Computed values

crystal & space group & system & functional & remark & result \\
\hline
LaY$_{3}$Ge$_{2}$Mo$_{2}$O$_{16}$ & C2 & - & DFT-r2SCAN & - & shortest bond length from Ge to its first coordination sphere 1.773 angstrom; longest Ge–X distance (X = first-shell neighbor) 1.794 angstrom \\
ZrTa$_{3}$Pt$_{2}$Ge$_{4}$ & Cm & - & DFT-r2SCAN & - & shortest bond length from Ge to its first coordination sphere 2.394 angstrom; longest Ge–X distance (X = first-shell neighbor) 2.943 angstrom \\
A15 Nb3Ge & Pm-3n & -1% biaxial strain in the (111) plane & DFT-r2SCAN & doubtful: the cells may differ in a second way, such as a distortion that only some of them made, so their differences needn't come from the stated change & shortest bond length from Ge to its first coordination sphere 2.867 angstrom; longest Ge–X distance (X = first-shell neighbor) 2.872 angstrom; ε$_{zz}$ (z normal to the (111) plane) 1.316 % \\
Ge$_{5}$Se$_{7}$ & C2/m & - & DFT-r2SCAN & - & shortest bond length from Ge to its first coordination sphere 2.513 angstrom; longest Ge–X distance (X = first-shell neighbor) 3.324 angstrom \\